Computed values

At the HSE06 hybrid DFT level, the Mn2Fe5(010) surface [No. 2] (10.6 Å slab) shows a work function Φ of 3.6 eV.

At the DFT (PBEsol) level, the Bi5Se8(001) surface [No. 216] (6.0 Å slab) shows a work function Φ of 5.1 eV.